Calculations on v_S[0] (site 3 of 3) in ordered PbS₀.₆₂₅Se₀.₁₂₅Te₀.₂₅ [P2/m] (32-atom cell, chemical potentials of the pure elements) with r²SCAN+SOC (remark: doubtful: it includes the strain energy of another functional's geometry) yield an E_form of 2.2 eV.
Calculations on Mn_P[0] in CaMnRhP₂ [I4̄m2] (25-atom cell, chemical potentials of the pure elements) with PBEsol (remark: doubtful) yield an E_form of 3.0 eV.
Calculations on a neutral Mo interstitial in K2Mo3As3 [P-6m2] (32-atom cell, from the pure elements) with LDA (remark: doubtful: it includes the strain energy of another functional's geometry) yield an E_form of 2.4 eV.
With PBEsol, we obtain for v_Na[0] (4-fold site) in weberite (Na₂MgAlF₇) (44-atom cell, chemical potentials of the pure elements) an E_form of 6.4 eV.
Calculations on v_La[0] in LaAl₂Si₂ [I4/mmm] (45-atom cell, chemical potentials of the pure elements) with r²SCAN+SOC yield an E_form of 2.7 eV.
With SCAN+rVV10, we obtain for Mg_Te[0] (site 4 of 4) in Mg₂Zn₅Te₇ [Imm2] (28-atom cell, chemical potentials of the pure elements) (remark: doubtful: it includes the strain energy of another functional's geometry) an E_form of 3.4 eV.
Calculations on a neutral Zn-on-Ta antisite in Ta2MoZn [P4/mmm] (32-atom cell, from the pure elements) with vdW-DF2 (remark: doubtful: it includes the strain energy of another functional's geometry) yield an E_form of 0.7 eV.
Calculations on v_Te[0] (site 1 of 2) in a sheet of Ta₂Te₂Se (30-atom cell, chemical potentials of the pure elements) with PBEsol yield an E_form of 2.6 eV.
Calculations on v_Te[0] (site 6 of 7) in MgCd₅ZnTe₇ [R3m] (42-atom cell, chemical potentials of the pure elements) with r²SCAN+SOC (remark: doubtful: it includes the strain energy of another functional's geometry) yield an E_form of 2.9 eV.
With SCAN+rVV10, we obtain for Pᵢ[0] in La₆AsP₂Te₃ [P1̄] (36-atom cell, chemical potentials of the pure elements) (remark: doubtful: it includes the strain energy of another functional's geometry) an E_form of 1.2 eV.
With PBEsol, we obtain for v_Sr[0] in Sr₂RuGaN [P4/mmm] (30-atom cell, chemical potentials of the pure elements) an E_form of 0.6 eV.
With r²SCAN+SOC, we obtain for v_Ca[0] in CaAu₇ [Fm3̄m] (32-atom cell, Au-rich growth conditions) (remark: doubtful) an E_form of 0.2 eV.
With LDA, we obtain for Si_Ge[0] in ordered Si₀.₅Sn₀.₃₇₅Ge₀.₁₂₅ [P4̄3m] (32-atom cell, chemical potentials of the pure elements) (remark: doubtful: it includes the strain energy of another functional's geometry) an E_form of 0.1 eV.
With PBEsol, we obtain for Cu_Sn[0] (site 2 of 2) in Au₄CuSn₃ [P6̄m2] (32-atom cell, chemical potentials of the pure elements) (remark: doubtful) an E_form of 1.0 eV.
Calculations on v_Ca[0] (site 2 of 4) in Ca₇Sn₂GeN₂ [Cmmm] (24-atom cell, chemical potentials of the pure elements) with PET-MAD-S 1.6 (machine-learned potential) yield an E_form of 2.7 eV.
Calculations on v_O[0] (6-fold site) in Na₂TlFeO₄ [P2/m] (32-atom cell, chemical potentials of the pure elements) with LDA (remark: doubtful: it includes the strain energy of another functional's geometry) yield an E_form of 2.5 eV.